formula  symmetry  system  method  computed band gap [eV]  expt.
NaScS2  No. 166  -3% [11-20] uniaxial strain  QSGW  3.55  -
Hg3Zn2S5  R3m  +2% biaxial strain in the (11-20) plane  r2SCAN meta-GGA  0.21  -
RuPd3Ir2Si3  No. 44  -  HSE06 hybrid DFT  0.00  -
CoPt7  No. 225  -  DFT (PBEsol)  0.00  -
PbGeAl2F10  No. 5  -  DSH  8.28  -
LuTeF  No. 2  lattice fixed to that of InTeF  DD-RSH-CAM  3.13  -
W5Ta  No. 123  -  rMS-RPBEl  0.00  -
rock-salt KBr  Fm-3m  +3% uniaxial strain along [111], other dimensions held  GW (G₀W₀@r²SCAN)  7.27  unstrained KBr (rock salt, Fm-3m): band gap = 7.4 eV (mostly low-temperature values)
MgPbZn4Te6  P3m1  -  HSE06 hybrid DFT  1.36  -
HfNbSe2Te2  C2/m  +1% biaxial strain in the (100) plane  SOGGA11  0.00  -
SrPbMgH6  No. 156  strained +1.2% in shear between [0001] and [1-100]  HSE06 hybrid DFT  2.18  -
Ta3Zn  No. 223  -  OFR2  0.00  -